Computed values

PbCdSiS4 (space group Fdd2) | r2SCAN+rVV10 | magnetic moment 0.00 μB per atom
Rb3KAu3Br (space group R-3m) | r2SCAN | mass per unit volume 5.88 g cm⁻³